fluorinated m-HfO2(-111) at a coverage of 18.3 F atoms nm⁻², N atom (bonded to 2 C and Si) of intact adsorbed SiH(NMe2)3, adsorbate coverage of 0.76 per nm² | PBEsol ΔSCF on r2SCAN+rVV10 geometries (remark: not checked against measurements; the surface is metastable, as it has a lower form; a bond of the surface opens) | N 1s XPS chemical shift vs. gas-phase SiH[N(CH3)2]3 (N bonded to 2 C and Si): 2.83 eV
gaseous InH3(OMe2), name: (dimethyl ether)trihydridoindium | binary-encounter-Bethe (BEB) theory on G0W0 levels//ωB97X-D3(BJ) (remark: not checked against measurements) | total electron-impact ionization cross section at 10 eV: 0.0247 Å² | total electron-impact ionization cross section at 12 eV: 0.774 Å² | total electron-impact ionization cross section at 15 eV: 2.16 Å² | total electron-impact ionization cross section at 20 eV: 4.94 Å² | total electron-impact ionization cross section at 30 eV: 9.09 Å² | total electron-impact ionization cross section at 50 eV: 12.6 Å²